DFT results

| compound | case | theory | remark | result |
|---|---|---|---|---|
| C2H6 adsorbed on hydroxylated monoclinic HfO2(-111), with 2.3 terminal OH, 2.3 bridging OH and 2.3 H2O per nm² | coverage 0.76 per nm², intact | ωB97M-V//r²SCAN+rVV10 | not checked against measurements | adsorption energy, defined as E(adsorbate/surface) − E(surface) − E(free adsorbate) -0.40 eV |
| InMe3 adsorbed on bare α-Al2O3(0001) | coverage 0.73 × 10¹⁴ cm⁻², molecular state | ωB97M-V//r²SCAN+rVV10 | not checked against measurements; at best metastable, as a reacted form is lower in r2SCAN+rVV10 | adsorption energy, defined as E(adsorbate/surface) − E(surface) − E(free adsorbate) -1.05 eV |
| CH3CH2CH3 adsorbed on the Al/Ni termination of NiAl(110) | - | r²SCAN+rVV10//rev-vdW-DF2 | the same calculation in rev-vdW-DF2 missed its lab check | energy of adsorption (negative = exothermic) -0.30 eV; formation energy ΔE_f with respect to gaseous CH4 and H2 1.21 eV |
| SiH2Cl2 adsorbed on Si0.5Ge0.5(100), with OH on each dimer's Si and H on its Ge, on alternate sides of the row | coverage 0.82 per nm², intact | ωB97M-V//r²SCAN+rVV10 | not checked against measurements; one random arrangement of the alloy | adsorption energy, defined as E(adsorbate/surface) − E(surface) − E(free adsorbate) -0.57 eV |
| InMe3 adsorbed on bare Si(100), with buckled dimers (p(2×2)) | coverage 0.85 × 10¹⁴ cm⁻², molecular state | ωB97M-V//r²SCAN+rVV10 | the same calculation in r2SCAN+rVV10 missed its lab check; at best metastable, as a reacted form is lower in r2SCAN+rVV10 | adsorption energy, defined as E(adsorbate/surface) − E(surface) − E(free adsorbate) -0.67 eV |
| H2S adsorbed on GaN(0001), with OH on three in four of the top Ga atoms and H2O on the rest | coverage 0.95 per nm², intact | rev-vdW-DF2//r²SCAN+rVV10 | not checked against measurements; the slab has an unscreened polarization field; the surface is metastable, as it has a lower form | adsorption energy, defined as E(adsorbate/surface) − E(surface) − E(free adsorbate) -0.36 eV |
| MoF5 adsorbate on Mo(110) | - | optB88-vdW//rev-vdW-DF2 | the same calculation in rev-vdW-DF2 missed its lab check; some starts fell apart, so it may be short-lived | energy of adsorption (negative = exothermic) -4.08 eV; formation energy w.r.t. Mo(s) + HF(g) + H2(g) -5.11 eV |
| Mo(C6H6)2 on amorphous Si3N4 (4.3 NH2 and 4.3 NH per nm²) | coverage 0.86 × 10¹⁴ cm⁻², molecular state | ωB97M-V//r²SCAN+rVV10 | not checked against measurements; one small patch, and a learned potential made the glass; the surface is metastable, as it has a lower form | adsorption energy, defined as E(adsorbate/surface) − E(surface) − E(free adsorbate) -0.94 eV |
| Ru(C6H6)(chd) adsorbed on Al-terminated RuAl(100) | chd: 1,3-cyclohexadiene | optB88-vdW//rev-vdW-DF2 | the same calculation in rev-vdW-DF2 missed its lab check | energy of adsorption (negative = exothermic) -0.75 eV; formation energy w.r.t. Ru(s) + CH4(g) + H2(g) 12.98 eV |
| SiH3 adsorbate on a distorted, bare cubic TaN(100) slab | coverage 0.65 × 10¹⁴ cm⁻², molecular state | vdW-DF2 | the same calculation in r2SCAN+rVV10 missed its lab check; the thin slab distorts; the surface is metastable, as it has a lower form; at best metastable, as a reacted form is lower in r2SCAN+rVV10 | adsorption energy, defined as E(adsorbate/surface) − E(surface) − E(free adsorbate) -2.45 eV |
| HCl adsorbed on fluorinated monoclinic ZrO2(-111), with 18.0 F per nm² | coverage 0.75 per nm², intact | RPA@PBEsol//r²SCAN+rVV10 | not checked against measurements; the surface is metastable, as it has a lower form; a bond of the surface opens | adsorption energy, defined as E(adsorbate/surface) − E(surface) − E(free adsorbate) -0.30 eV |
| Hf(NMe2)4 adsorbed on bare rutile TiO2(110) | coverage 0.87 × 10¹⁴ cm⁻², molecular state | r²SCAN+rVV10 | not checked against measurements; partly dissociated, with a bond stretched by over 18%; the gap nearly closes, so it's sensitive to the cell and method; depends on the slab's thickness; at best metastable, as a reacted form is lower in r2SCAN+rVV10 | adsorption energy, defined as E(adsorbate/surface) − E(surface) − E(free adsorbate) -2.68 eV |
| F_ad on Cu(111) | - | RPBE//rev-vdW-DF2 | the same calculation in rev-vdW-DF2 missed its lab check | energy of adsorption (negative = exothermic) -3.51 eV; formation energy ΔE_f with respect to gaseous HF and H2 0.18 eV |
| SiH2Cl2 adsorbed on Ge(100)-(2×1), with one Cl on each dimer atom | coverage 0.78 per nm², intact | ωB97M-V//r²SCAN+rVV10 | not checked against measurements | adsorption energy, defined as E(adsorbate/surface) − E(surface) − E(free adsorbate) -0.30 eV |
| surface-bound CH3CH2CH3 on aluminum-terminated θ-CuAl2(001) | - | RPBE//rev-vdW-DF2 | the same calculation in rev-vdW-DF2 missed its lab check | energy of adsorption (negative = exothermic) 0.12 eV; formation energy ΔE_f with respect to gaseous CH4 and H2 1.72 eV |
| dried amorphous SiO2 with strained, exposed Si sites, 1.4 free OH/nm² and adsorbed Si2H6 | coverage 0.69 × 10¹⁴ cm⁻², molecular state | r²SCAN+rVV10 | this method missed its lab check; one small patch, and a learned potential made the glass; the surface is metastable, as it has a lower form; at best metastable, as a reacted form is lower in r2SCAN+rVV10 | adsorption energy, defined as E(adsorbate/surface) − E(surface) − E(free adsorbate) -0.50 eV |